{"compound": "organosilicate glass (SiCOH) with two methyl groups to three Si (modelled as Si27C18O45H54)", "system": "one N2 molecule, at one cell's lowest site, centred 2.72 Å from the nearest atom of the undisturbed glass, closest contact N to H 2.64 Å", "method": "PBE0-D3(BJ) on r2SCAN+rVV10 geometries", "remark": "not checked against measurements; the glass is a bond-switching model", "solution energy (from the free gas, negative if bound) [eV]": -0.22}
{"compound": "VN", "space_group": "P6̄m2, No. 187", "system": "point defect Al_N", "method": "RPBE on r2SCAN geometries", "remark": "not checked against measurements; a structure wasn't relaxed in its final electronic state", "solution energy (against bulk Al and N2) [eV]": 8.53}
{"compound": "amorphous SiO2", "system": "one Ne atom, at one cell's lowest site, centred 2.95 Å from the nearest atom of the undisturbed glass, closest contact Ne to O 2.97 Å", "method": "rev-vdW-DF2 on r2SCAN+rVV10 geometries", "remark": "not checked against measurements; a learned potential made the glass", "solution energy (from the free gas, negative if bound) [eV]": -0.10}
{"compound": "Ti₃SiC₂", "space_group": "P6₃/mmc, No. 194", "system": "point defect Cu_Ti, most stable of the symmetry-inequivalent sites", "method": "RPBE on r2SCAN geometries", "remark": "not checked against measurements", "solution energy (against bulk Cu and bulk Ti) [eV]": 3.59}
{"compound": "Ta₂N", "space_group": "P3̄1m, No. 162", "system": "point defect Auᵢ", "method": "PBEsol on r2SCAN geometries", "remark": "not checked against measurements", "solution energy (against bulk Au) [eV]": 7.26}
{"compound": "W₂C", "space_group": "P3̄1m, No. 162", "system": "point defect Cu_W", "method": "r²SCAN", "remark": "not checked against measurements", "solution energy (against bulk Cu and bulk W) [eV]": 1.08}
{"compound": "NiSi", "space_group": "Pnma", "system": "Ge on Ni's site, rich limits set by the pure elements or spontaneous vacancies, ignoring other compounds", "method": "r²SCAN", "remark": "not checked against measurements", "solution energy (Ni-rich, Ge from bulk Ge) [eV]": 3.64, "solution energy (Si-rich, Ge from bulk Ge) [eV]": 2.70}
{"compound": "organosilica glass (SiCOH) with equimolar CH3 and Si (model composition Si₂₂C₂₂O₃₃H₆₆)", "system": "one triplet O2 molecule, most stable site in a single supercell, center 2.71 Å from the nearest unperturbed host atom, shortest guest–host distance d(O–H) = 2.53 Å", "method": "r2SCAN on r2SCAN+rVV10 geometries", "remark": "not checked against measurements; the glass is a bond-switching model; the search can miss sites where the gas takes an electron or reacts", "solution energy (from the free gas, negative if bound) [eV]": -0.06}
{"compound": "added Ag atom in a-WSi₂", "system": "largest-void insertion with ionic relaxation, mean of the per-site values", "method": "PBEsol on r2SCAN geometries", "remark": "not checked against measurements; a learned potential made the glass", "solution energy (against bulk Ag) [eV]": 0.52}
{"compound": "Pt", "space_group": "Fm3̄m, No. 225", "system": "point defect Cᵢ, C at the most stable site, with 4 Pt neighbors, diamond reference", "method": "r2SCAN+rVV10 on rescaled r2SCAN geometries", "remark": "the same calculation in r2SCAN missed its lab check on heats of solution; run without spin, though r2SCAN would give the crystal moments", "solution energy (without zero-point energy) [eV]": 1.70}
{"compound": "Mo₂C", "space_group": "Pbcn, No. 60", "system": "point defect Cu_Mo, chemical potentials bounded by the elemental phases or spontaneous vacancy formation, competing compounds not considered", "method": "optB86b-vdW on r2SCAN geometries", "remark": "not checked against measurements", "solution energy (Mo-rich, Cu from bulk Cu) [eV]": 1.74, "solution energy (C-rich, Cu from bulk Cu) [eV]": 1.46}
{"compound": "TiB2", "space_group": "P6/mmm", "system": "Al on B's site", "method": "PBEsol on r2SCAN geometries", "remark": "not checked against measurements; may not be converged with the cell's size", "solution energy (against bulk Al and bulk B) [eV]": 4.74}
{"compound": "added Ni atom in a-SiO₂", "system": "total cell charge 0, mean over cells of the lowest-energy site", "method": "r²SCAN", "remark": "not checked against measurements; a learned potential made the glass", "solution energy (against bulk Ni) [eV]": 3.14, "solution energy (against a free Ni atom) [eV]": -1.45}
{"compound": "WC", "space_group": "P6̄m2, No. 187", "system": "point defect Cu_W, chemical potentials bounded by the elemental phases or spontaneous vacancy formation, competing compounds not considered", "method": "r²SCAN", "remark": "not checked against measurements", "solution energy (W-rich, Cu from bulk Cu) [eV]": 4.64, "solution energy (C-rich, Cu from bulk Cu) [eV]": 4.18}
{"compound": "ZrB₂", "space_group": "P6/mmm, No. 191", "system": "point defect Mo_Zr, chemical potentials bounded by the elemental phases or spontaneous vacancy formation, competing compounds not considered", "method": "r²SCAN", "remark": "not checked against measurements; may not be converged with the cell's size", "solution energy (Zr-rich, Mo from bulk Mo) [eV]": 2.57, "solution energy (B-rich, Mo from bulk Mo) [eV]": -0.63}
{"compound": "added Mo atom in a-Ni₅₀Zr₅₀", "system": "largest-void insertion with ionic relaxation, mean of the per-site values", "method": "PBEsol on r2SCAN geometries", "remark": "not checked against measurements; a learned potential made the glass", "solution energy (against bulk Mo) [eV]": 0.84, "solution energy at the easiest hop's saddle (against bulk Mo) [eV]": 1.77}
{"compound": "one excess Ga atom in organosilicate low-k dielectric (SiCOH) with 1/4 of bridges as CH₂", "system": "total cell charge 0, mean over cells of the lowest-energy site", "method": "HSE06 on r2SCAN geometries", "remark": "not checked against measurements; the glass is a bond-switching model", "solution energy (against a free Ga atom) [eV]": -0.18}
{"compound": "Ti₂N", "space_group": "P4₂/mnm, No. 136", "system": "point defect Mn_N", "method": "optB86b-vdW on r2SCAN geometries", "remark": "not checked against measurements", "solution energy (against bulk Mn and N2) [eV]": 6.61}
{"compound": "Al₃Ti", "space_group": "I4/mmm, No. 139", "system": "carbon trapped by the aluminum vacancy, the lowest of the inequivalent Al sites, C next to 2 Ti and 3 Al, including the vacancy's formation, C taken from diamond, removed Al referred to the pure element", "method": "PBEsol on rescaled r2SCAN geometries", "remark": "not checked against measurements", "solution energy (without zero-point energy) [eV]": 2.50}
{"compound": "TaC", "space_group": "Fm3̄m, No. 225", "system": "chlorine trapped by the tantalum vacancy, Cl next to 5 Ta and 9 C, host C displaced off the lattice sites, including the vacancy's formation, Cl taken from HCl with release of H2, removed Ta referred to the pure element", "method": "r2SCAN+rVV10 on rescaled r2SCAN geometries", "remark": "not checked against measurements", "solution energy (without zero-point energy) [eV]": 7.98, "solution energy (with zero-point energy from r2SCAN) [eV]": 7.98}
{"compound": "AlNi", "space_group": "Pm3̄m, No. 221", "system": "point defect Ru_Ni", "method": "optB86b-vdW on r2SCAN geometries", "remark": "not checked against measurements", "solution energy (against bulk Ru and bulk Ni) [eV]": 0.08}
{"compound": "HfN", "space_group": "Fm3̄m, No. 225", "system": "point defect Mo_Hf, chemical potentials bounded by the elemental phases or spontaneous vacancy formation, competing compounds not considered", "method": "r²SCAN", "remark": "not checked against measurements", "solution energy (Hf-rich, Mo from bulk Mo) [eV]": 2.29, "solution energy (N-rich, Mo from bulk Mo) [eV]": 1.40}
{"compound": "an extra Na atom in amorphous La2Si2O7", "system": "charge +1, Fermi level at mid-gap, mean over cells' lowest sites", "method": "r²SCAN", "remark": "not checked against measurements; a learned potential made the glass", "solution energy (against bulk Na) [eV]": -1.89, "solution energy (against a free Na atom) [eV]": -2.97}
{"compound": "amorphous silicon oxycarbide with 9% C and no H (modelled as Si42C10O64)", "system": "one Cl2 molecule, at one cell's lowest site, centred 3.19 Å from the nearest atom of the undisturbed glass, closest contact Cl to O 3.22 Å", "method": "rev-vdW-DF2 on r2SCAN+rVV10 geometries", "remark": "not checked against measurements; the glass is a bond-switching model; for the intact gas, which may also react with the glass", "solution energy (from the free gas, negative if bound) [eV]": -0.56}
{"compound": "Ga_i in CDO (SiCOH), CH3/Si = 2/3", "system": "q = +2 e, Fermi level in mid-gap, arithmetic mean over the global-minimum sites of the cells", "method": "PBEsol on r2SCAN geometries", "remark": "not checked against measurements; the glass is a bond-switching model", "solution energy (against bulk Ga) [eV]": 4.70, "solution energy (against a free Ga atom) [eV]": 1.63}
{"compound": "TiSi₂", "space_group": "Cmcm, No. 63", "system": "fluorine trapped by the silicon vacancy, most favorable of the nonequivalent Si sites, F surrounded by 3 Ti and 3 Si, counting the cost of creating the vacancy, chemical potentials of F from gaseous F₂ and of Si from its elemental phase", "method": "r2SCAN+rVV10 on rescaled r2SCAN geometries", "remark": "not checked against measurements", "solution energy (without zero-point energy) [eV]": -1.33, "solution energy (with zero-point energy from r2SCAN) [eV]": -1.30}
{"compound": "Ni₃Si", "space_group": "Pm3̄m, No. 221", "system": "oxygen trapped by the nickel vacancy, O adjacent to 1 Si and 2 Ni, including the cost of creating the vacancy, H₂O as O source with H₂ as by-product, elemental reservoir for the removed Ni", "method": "PBEsol on rescaled r2SCAN geometries", "remark": "not checked against measurements", "solution energy (without zero-point energy) [eV]": 3.91, "solution energy (with zero-point energy from r2SCAN) [eV]": 3.69}
{"compound": "AlTi₂C", "space_group": "P6₃/mmc, No. 194", "system": "point defect Si_Ti", "method": "RPBE on r2SCAN geometries", "remark": "not checked against measurements", "solution energy (against bulk Si and bulk Ti) [eV]": 2.78}
{"compound": "an extra Co atom in borosilicate glass with four B to 15 Si", "system": "charge 0, mean over cells' lowest sites", "method": "PBEsol on r2SCAN geometries", "remark": "not checked against measurements; the glass is a bond-switching model; this method may prefer other sites", "solution energy (against bulk Co) [eV]": 4.14, "solution energy (against a free Co atom) [eV]": -1.69}
{"compound": "added K atom in a-Na₂Si₂O₅", "system": "q = +1 e, Fermi level in mid-gap, arithmetic mean over the global-minimum sites of the cells", "method": "r2SCAN+rVV10 on r2SCAN geometries", "remark": "not checked against measurements; a learned potential made the glass", "solution energy (against bulk K) [eV]": -1.98, "solution energy (against a free K atom) [eV]": -2.90}
{"compound": "Ta4N3", "space_group": "I4/mmm", "system": "Al on Ta's site, an ordered alloy, the lowest of the inequivalent sites, rich limits set by the pure elements or spontaneous vacancies, ignoring other compounds", "method": "optB86b-vdW on r2SCAN geometries", "remark": "not checked against measurements", "solution energy (Ta-rich, Al from bulk Al) [eV]": 0.58, "solution energy (N-rich, Al from bulk Al) [eV]": -0.21}
{"compound": "added Cu atom in a-Ge₂As₃Se₅", "system": "q = +2 e, Fermi level in mid-gap, arithmetic mean over the global-minimum sites of the cells", "method": "PBEsol on r2SCAN geometries", "remark": "not checked against measurements; a learned potential made the glass; the guest binds to a flaw of the glass in some cells; charge or spin leaves the guest in some cells", "solution energy (against bulk Cu) [eV]": 0.93, "solution energy (against a free Cu atom) [eV]": -3.14}